Ge₆Hf₄Rh₇ in #229 by DFT (r2SCAN) => real relative permittivity (n² − k²) at 633 nm 8.0, ε″(633 nm) 32
Cr₄NbSc in #216 by DFT (r2SCAN) => real relative permittivity (n² − k²) at 633 nm 1.3, ε″(633 nm) 34